Simulation summary

We ran r2SCAN on BaCaAu2Zn2 (P-3m1) and found that its plasma frequency is 4.52 eV, its rms Fermi velocity is 5.50 ×10⁵ m/s, its resistivity times mean free path is 16.3 ×10⁻¹⁶ Ω m², its lowest plasma frequency is 2.21 eV, its highest plasma frequency is 5.31 eV and its resistivity times mean free path along best axis is 12.6 ×10⁻¹⁶ Ω m². When La3MgSn12 (P4/mmm) is calculated with r2SCAN, the plasma frequency is 5.43 eV, the rms Fermi velocity is 7.50 ×10⁵ m/s, the resistivity times mean free path is 13.6 ×10⁻¹⁶ Ω m², the lowest plasma frequency is 5.41 eV, the highest plasma frequency is 5.44 eV and the resistivity times mean free path along best axis is 13.6 ×10⁻¹⁶ Ω m². When Ta4PtSi (tantalum platinum silicide) (P4/mcc, tetragonal) is calculated with r2SCAN, the plasma frequency is 2.63 eV, the rms Fermi velocity is 2.23 ×10⁵ m/s, the resistivity times mean free path is 17.8 ×10⁻¹⁶ Ω m², the lowest plasma frequency is 2.41 eV, the highest plasma frequency is 3.03 eV and the resistivity times mean free path along best axis is 14.0 ×10⁻¹⁶ Ω m². When the Y-Pt-Ga-Al compound Y2Pt4Ga3Al (P-4m2, tetragonal) is calculated with r2SCAN, the plasma frequency is 4.19 eV, the rms Fermi velocity is 4.51 ×10⁵ m/s, the resistivity times mean free path is 14.6 ×10⁻¹⁶ Ω m², the lowest plasma frequency is 2.59 eV, the highest plasma frequency is 4.80 eV and the resistivity times mean free path along best axis is 11.3 ×10⁻¹⁶ Ω m². When the Ti-Co-Pt-Cu compound TiCoPtCu (Pmmm, orthorhombic) is calculated with r2SCAN, the plasma frequency is 2.72 eV, the rms Fermi velocity is 3.67 ×10⁵ m/s, the resistivity times mean free path is 29.6 ×10⁻¹⁶ Ω m², the lowest plasma frequency is 2.64 eV, the highest plasma frequency is 2.83 eV and the resistivity times mean free path along best axis is 24.3 ×10⁻¹⁶ Ω m². We ran r2SCAN on Cu3Ag4 (I4/mmm) and found that its plasma frequency is 8.52 eV, its rms Fermi velocity is 12.2 ×10⁵ m/s, its resistivity times mean free path is 8.49 ×10⁻¹⁶ Ω m², its lowest plasma frequency is 8.49 eV, its highest plasma frequency is 8.53 eV and its resistivity times mean free path along best axis is 8.19 ×10⁻¹⁶ Ω m². We ran r2SCAN on the Sr-Ca-Ir compound SrCa3Ir (C2/m, monoclinic) and found that its plasma frequency is 2.63 eV, its rms Fermi velocity is 4.23 ×10⁵ m/s, its resistivity times mean free path is 31.0 ×10⁻¹⁶ Ω m², its lowest plasma frequency is 2.44 eV, its highest plasma frequency is 2.95 eV and its resistivity times mean free path along best axis is 24.6 ×10⁻¹⁶ Ω m². We ran r2SCAN on La2AuAl3 (P63/mmc) and found that its plasma frequency is 3.41 eV, its rms Fermi velocity is 5.06 ×10⁵ m/s, its resistivity times mean free path is 22.7 ×10⁻¹⁶ Ω m², its lowest plasma frequency is 2.90 eV, its highest plasma frequency is 4.24 eV and its resistivity times mean free path along best axis is 15.3 ×10⁻¹⁶ Ω m². When Tm2Co12P7 (P-6) is calculated with r2SCAN, the plasma frequency is 1.37 eV, the rms Fermi velocity is 1.46 ×10⁵ m/s, the resistivity times mean free path is 41.2 ×10⁻¹⁶ Ω m², the lowest plasma frequency is 1.07 eV, the highest plasma frequency is 1.82 eV and the resistivity times mean free path along best axis is 22.4 ×10⁻¹⁶ Ω m². When the Nb-Ir-Pt compound Nb5Ir4Pt (P4/mmm, tetragonal) is calculated with r2SCAN, the plasma frequency is 6.73 eV, the rms Fermi velocity is 6.13 ×10⁵ m/s, the resistivity times mean free path is 7.02 ×10⁻¹⁶ Ω m², the lowest plasma frequency is 5.58 eV, the highest plasma frequency is 7.24 eV and the resistivity times mean free path along best axis is 5.98 ×10⁻¹⁶ Ω m². When La2PI2 (P-3m1, trigonal) is calculated with r2SCAN+rVV10, the plasma frequency is 2.68 eV, the rms Fermi velocity is 5.31 ×10⁵ m/s, the resistivity times mean free path is 36.7 ×10⁻¹⁶ Ω m², the lowest plasma frequency is 0.47 eV, the highest plasma frequency is 3.27 eV and the resistivity times mean free path along best axis is 24.7 ×10⁻¹⁶ Ω m². We ran r2SCAN on HfSb (hafnium antimonide) (P213, cubic) and found that its plasma frequency is 4.12 eV, its rms Fermi velocity is 6.07 ×10⁵ m/s and its resistivity times mean free path is 18.2 ×10⁻¹⁶ Ω m². We ran r2SCAN on the Ca-La-Ag compound CaLa2Ag3 (P4/mmm, tetragonal) and found that its plasma frequency is 4.37 eV, its rms Fermi velocity is 5.05 ×10⁵ m/s, its resistivity times mean free path is 13.7 ×10⁻¹⁶ Ω m², its lowest plasma frequency is 3.71 eV, its highest plasma frequency is 4.66 eV and its resistivity times mean free path along best axis is 12.2 ×10⁻¹⁶ Ω m². We ran r2SCAN on MgRuSb (magnesium ruthenium antimonide) (P4/nmm, tetragonal) and found that its plasma frequency is 3.70 eV, its rms Fermi velocity is 4.03 ×10⁵ m/s, its resistivity times mean free path is 15.7 ×10⁻¹⁶ Ω m², its lowest plasma frequency is 2.47 eV, its highest plasma frequency is 4.18 eV and its resistivity times mean free path along best axis is 12.9 ×10⁻¹⁶ Ω m². We ran r2SCAN on the Mg-Pt-Au compound Mg6PtAu2 (Immm, orthorhombic) and found that its plasma frequency is 6.34 eV, its rms Fermi velocity is 9.04 ×10⁵ m/s, its resistivity times mean free path is 12.0 ×10⁻¹⁶ Ω m², its lowest plasma frequency is 6.25 eV, its highest plasma frequency is 6.40 eV and its resistivity times mean free path along best axis is 11.7 ×10⁻¹⁶ Ω m². We ran r2SCAN on Ca3IrC4 (calcium iridium carbide) (C2/m, monoclinic) and found that its plasma frequency is 2.61 eV, its rms Fermi velocity is 4.18 ×10⁵ m/s, its resistivity times mean free path is 31.0 ×10⁻¹⁶ Ω m², its lowest plasma frequency is 1.30 eV, its highest plasma frequency is 3.26 eV and its resistivity times mean free path along best axis is 20.2 ×10⁻¹⁶ Ω m². When Hf3Zn3N (hafnium zinc nitride) (Fd-3m, cubic) is calculated with r2SCAN, the plasma frequency is 1.99 eV, the rms Fermi velocity is 2.33 ×10⁵ m/s and the resistivity times mean free path is 32.5 ×10⁻¹⁶ Ω m². We ran r2SCAN on LaNiGe2 (Cmmm) and found that its plasma frequency is 3.83 eV, its rms Fermi velocity is 4.87 ×10⁵ m/s, its resistivity times mean free path is 17.3 ×10⁻¹⁶ Ω m², its lowest plasma frequency is 2.17 eV, its highest plasma frequency is 4.77 eV and its resistivity times mean free path along best axis is 11.4 ×10⁻¹⁶ Ω m². We ran r2SCAN on SrAg9Zn3 (C2/m) and found that its plasma frequency is 6.00 eV, its rms Fermi velocity is 8.86 ×10⁵ m/s, its resistivity times mean free path is 12.7 ×10⁻¹⁶ Ω m², its lowest plasma frequency is 5.80 eV, its highest plasma frequency is 6.22 eV and its resistivity times mean free path along best axis is 11.7 ×10⁻¹⁶ Ω m². When Gd2YNiPt2Sn3 (Amm2, orthorhombic) is calculated with r2SCAN, the plasma frequency is 2.54 eV, the rms Fermi velocity is 4.26 ×10⁵ m/s, the resistivity times mean free path is 34.8 ×10⁻¹⁶ Ω m², the lowest plasma frequency is 1.82 eV, the highest plasma frequency is 3.27 eV and the resistivity times mean free path along best axis is 22.5 ×10⁻¹⁶ Ω m². When the La-Ni-Pt compound La3Ni2Pt7 (R-3m, rhombohedral) is calculated with r2SCAN, the plasma frequency is 2.87 eV, the rms Fermi velocity is 3.27 ×10⁵ m/s, the resistivity times mean free path is 20.7 ×10⁻¹⁶ Ω m², the lowest plasma frequency is 2.56 eV, the highest plasma frequency is 3.01 eV and the resistivity times mean free path along best axis is 19.3 ×10⁻¹⁶ Ω m². When Sr3Fe2SnO9 (strontium iron tin oxide) (P-3m1, trigonal) is calculated with r2SCAN+U, the plasma frequency is 1.61 eV, the rms Fermi velocity is 3.65 ×10⁵ m/s, the resistivity times mean free path is 77.4 ×10⁻¹⁶ Ω m², the lowest plasma frequency is 1.40 eV, the highest plasma frequency is 1.71 eV and the resistivity times mean free path along best axis is 70.0 ×10⁻¹⁶ Ω m². We ran r2SCAN on MgTi4S8 (magnesium titanium sulfide) (R-3m, rhombohedral) and found that its plasma frequency is 2.62 eV, its rms Fermi velocity is 3.55 ×10⁵ m/s, its resistivity times mean free path is 26.5 ×10⁻¹⁶ Ω m², its lowest plasma frequency is 1.20 eV, its highest plasma frequency is 3.10 eV and its resistivity times mean free path along best axis is 19.2 ×10⁻¹⁶ Ω m². We ran r2SCAN on the Ag-Au-Zn compound Ag3Au3Zn2 (Cmcm, orthorhombic) and found that its plasma frequency is 6.58 eV, its rms Fermi velocity is 9.90 ×10⁵ m/s, its resistivity times mean free path is 12.0 ×10⁻¹⁶ Ω m², its lowest plasma frequency is 6.21 eV, its highest plasma frequency is 6.87 eV and its resistivity times mean free path along best axis is 11.0 ×10⁻¹⁶ Ω m².